DFT results

[PBEsol] ScBiSe in P4/nmm, neutral Bi antisite on the Se site (Bi_Se), 24-atom host supercell, chemical potentials taken from the elemental phases: formation energy = 2.03 eV
[r2SCAN] ordered Mg0.625Zn0.375O in P2/m, neutral O vacancy (V_O) (site 4 of 4), 32-atom host supercell, chemical potentials taken from the elemental phases: formation energy = 6.08 eV
[r2SCAN] TaNb2W4Mo in Pmmm, neutral Ta vacancy (V_Ta), 32-atom host supercell, chemical potentials taken from the elemental phases: formation energy = 3.85 eV
[r2SCAN] Sr2MgGa3Sn4 in P-4m2, neutral Sn vacancy (V_Sn) (site 3 of 3), 30-atom host supercell, chemical potentials taken from the elemental phases (remark: doubtful: a label or description may not fit the structure that was computed): formation energy = 0.68 eV
[PET-MAD-S 1.6 (machine-learned potential)] Mg2Sc2Au2AgZn in P-4m2, neutral Ag antisite on the Au site (Ag_Au) (site 2 of 2), 32-atom host supercell, chemical potentials taken from the elemental phases: formation energy = 1.09 eV
[r2SCAN] HfCrAlC in P-6m2, neutral Hf vacancy, 32-atom cell, from the pure elements: formation energy = 4.53 eV
[PBEsol] Ti3Ta2Nb2N7 in Cm, neutral N vacancy (V_N) (next to 3 Nb, 2 Ta and 1 Ti), 42-atom host supercell, chemical potentials taken from the elemental phases: formation energy = 4.08 eV
[HSE06] La2Ir2Pt2P3 in I-4m2, neutral P vacancy (4-fold site), 36-atom cell, from the pure elements (remark: doubtful: it includes the strain energy of another functional's geometry): formation energy = 3.98 eV
[TM] ZrV3Mo2N6 in P3m1, neutral C at an interstitial site (C_i), 48-atom host supercell, chemical potentials taken from the elemental phases (remark: doubtful: it includes the strain energy of another functional's geometry): formation energy = 4.74 eV
[PBEsol] La3FeAl3Si2 in P31m, neutral La vacancy (V_La), 27-atom host supercell, chemical potentials taken from the elemental phases (remark: doubtful: the cell isn't fully relaxed): formation energy = 3.67 eV
[HSE06] Rh7Co2 in P-31m, neutral Co vacancy (V_Co), 27-atom host supercell, Rh-rich regime (remark: not the ground state; doubtful: it includes the strain energy of another functional's geometry): formation energy = 1.98 eV
[r2SCAN] La2MnPt9 in P4/mmm, neutral Pt vacancy (site 3 of 4), 24-atom cell, from the pure elements (remark: doubtful: it includes the strain energy of another functional's geometry): formation energy = 0.91 eV